PBE0-D3(BJ) run on gas-phase reaction AsH2(NHMe) → AsH3 + HN=CH2 finished: size of the imaginary frequency along the reaction coordinate at the transition state = 1090 1/cm, interatomic distance between carbon and hydrogen in the transition state, for the bond that breaks = 1.331 Å, interatomic distance between arsenic and nitrogen in the transition state, for the bond that breaks = 2.474 Å, internuclear distance of the partially formed As-H bond in the activated complex = 1.829 Å
r²SCAN ΔSCF on r²SCAN+rVV10 geometries run on clean Si(100)-p(2×2) with buckled dimers, Ta atom (bonded to 5 F, and to Si of the surface) of intact adsorbed TaF5, coverage 0.85 per nm² (remark: its lab check passed, but had no case like this; partly dissociated, with a bond stretched by over 18%; its calibration, in a metal, may not carry over; less sure, as electrons probably drifted into a level that the hole pulls down; less sure for a transition metal in a compound) finished: Ta 4f7/2 XPS binding energy referred to the vacuum level of the surface before adsorption and calibrated to a single measured peak = 32.14 eV
LDA run on wurtzite AlN with Sc on 25% of the cation sites, stress-free, one quasi-random Al36Sc12N48 cell, single domain finished: stiffness tensor element c11 = 328 GPa, stiffness tensor element c12 = 156 GPa, stiffness tensor element c13 = 136 GPa, stiffness tensor element c33 = 230 GPa, stiffness tensor element c44 = 104 GPa
ωB97X-D3(BJ) run on gas-phase reaction Hf(CH3O)3Cp + SiH3OH → Hf(OSiH3)(CH3O)2Cp + CH3OH, second reactant: a molecular model of a lone silanol, in its smallest model; surface modeled: silica finished: entropy of activation at 298 K with respect to the free reactants (singlet channel, 1 bar standard state) = -195.7 J/(mol K), zero-point vibrational energy contribution to the enthalpy of activation from separated reactants along the singlet path = -1.6 kJ/mol
rev-vdW-DF2 run on EtCpH adsorbed on Ru(0001), EtCpH: 1-ethylcyclopentadiene finished: shortest C–Ru bond length between adsorbate and surface = 2.17 Å, shortest H–Ru bond length between adsorbate and surface = 2.00 Å, longest C-C bond length in the adsorbate = 1.53 Å, intra-adsorbate C–H bond length = 1.15 Å
HSE06 on r²SCAN geometries run on amorphous In-Ga-Zn oxide (In:Ga:Zn = 4:1:1), Ga atom (bonded to 4 O; to 5 O without the defect; 2.79 Å from the defect) at an O vacancy (charge +2; the missing O was bonded to 2 In and 2 Ga; nearest metals Ga at 2.2 Å, In at 2.3 Å, In at 2.5 Å, Ga at 2.8 Å and Zn at 3.3 Å) (remark: such values missed their lab check; a learned potential made the glass; includes a lasting rearrangement of the glass) finished: ⁷¹Ga quadrupole coupling C_Q (eQV_zz/h) = 24.0 MHz
r²SCAN run on amorphous mixed oxide of indium, gallium and zinc in the atomic proportions 2:3:1, O atom (bonded to 1 In, 1 Ga and 2 Zn; 2.56 Å from the defect) at an O vacancy (charge 0; the missing O was bonded to 1 In and 2 Ga; nearest metals Ga at 1.4 Å, Ga at 1.7 Å, In at 2.3 Å, Ga at 3.5 Å and Zn at 3.6 Å) (remark: such values missed their lab check; a learned potential made the glass) finished: oxygen-17 quadrupolar coupling C_Q = 3.28 MHz, EFG asymmetry parameter η = 0.21
PBEsol run on tungsten carbide [P-6m2, no. 187], random substitution of carbon by oxygen, 11.8 per 100 lattice sites, or 24% of the C sites finished: typical d_NN(O–O) = 2.74 Å, typical nearest-neighbor distance from O to C = 2.79 Å, typical nearest-neighbor distance from O to W = 2.16 Å, typical d_NN(C–C) = 2.85 Å, typical nearest-neighbor distance from C to W = 2.16 Å, typical d_NN(W–W) = 2.80 Å
transition-state theory on optB88-vdW//r²SCAN+rVV10 run on bare Cu(111), reaction [C8H17S]* + Ru(tmm)(CO)3 → [C8H17S]Ru(tmm)(CO)2* + CO (Ru(tmm)(CO)3 = tricarbonyl(trimethylenemethane)ruthenium) at a full inhibitor layer of 1-octanethiol (bound by OctSH → C8H17S* + ½ H2; 6.1 per nm²), 1.48 nm² cell, gas at 10 Pa (remark: not checked against measurements; from a constrained structure, not a true saddle; the final products' energy is unknown; with estimated vibrations) finished: log10 of the site-normalized net reaction rate in s⁻¹ at 150 °C, with competing channels neglected = -107.7, log10 of the site-normalized net reaction rate in s⁻¹ at 250 °C, with competing channels neglected = -87.3, log10 of the site-normalized net reaction rate in s⁻¹ at 350 °C, with competing channels neglected = -73.3
r²SCAN run on a-InGaZnO4, Zn atom (bonded to 4 O; 3.95 Å from the defect) at an O vacancy holding two H (charge 0; as two H on metals; the missing O was bonded to 2 In, 1 Ga and 1 Zn; nearest metals In at 2.1 Å, Zn at 2.2 Å, Ga at 2.3 Å, In at 2.6 Å and Zn at 3.0 Å) (remark: such values missed their lab check; a learned potential made the glass) finished: ⁶⁷Zn quadrupole coupling constant (C_Q) = 22.6 MHz, EFG asymmetry parameter η = 0.72
PBE0-D3(BJ)//ωB97X-D3(BJ) run on complex of HfH(CH3O)3 with AlH2(CH3O) formed when Hf(CH3O)4 and AlH3 exchange ligands in the gas phase, singlet (remark: not checked against measurements) finished: 298 K enthalpy referenced to the isolated reactants = -171.8 kJ/mol
RPBE on rescaled rev-vdW-DF2 geometries run on W in place of one Si atom 1.5 Å below the Si-terminated CoSi2(111) surface (remark: the same calculation in rev-vdW-DF2 missed its lab check on pure metals; the thin clean slab is slightly more stable with its upper planes slid) finished: E_f(W_Si) with respect to solid W and Si = 0.97 eV, segregation energy ΔE_seg referenced to a like site 6.1 Å beneath the surface (negative values favour this site) = 0.17 eV
r²SCAN+rVV10 run on lone platinum atom on a free-standing one-layer 1T-PtSe2 membrane with two Se vacancies, one in each face and as near each other as possible (remark: not checked against measurements; leaving the opening costs more) finished: ΔE‡ for passage through the sheet, relative to the landing site = 1.86 eV
RPBE-D3//r²SCAN+rVV10 run on CO adsorbed on chlorinated monoclinic HfO2(-111), with 2.3 terminal Cl and 6.9 bridging Cl per nm², coverage 0.76 per nm², intact (remark: not checked against measurements) finished: adsorption energy (negative if bound) = -0.15 eV
r²SCAN run on antipolar Pbca polymorph of HfO2 co-substituted with lanthanum (6.25% of metal sites) and cerium (3.12% of metal sites) and compensated by oxygen vacancies (1.56% of oxygen sites), stress-free, one quasi-random Hf29La2CeO63 cell (remark: not checked against measurements) finished: smallest of the three pseudocubic lattice parameters = 5.052 Å, b_pc (a_pc ≤ b_pc ≤ c_pc) = 5.132 Å, largest of the three pseudocubic cell lengths = 5.267 Å
LDA run on C-substituted Pca2₁ ZrO2, 3.12% of cation sites, stress-free, one quasi-random Zr31CO64 cell, single domain, axis 1 the long one and 3 along the polarization as counted from fluorite (remark: not checked against measurements) finished: e33 piezoelectric coefficient = -1.38 C m⁻², e31 piezoelectric coefficient = -0.98 C m⁻², e32 piezoelectric coefficient = -1.44 C m⁻², e15 piezoelectric coefficient = -0.14 C m⁻², e24 piezoelectric coefficient = 0.66 C m⁻²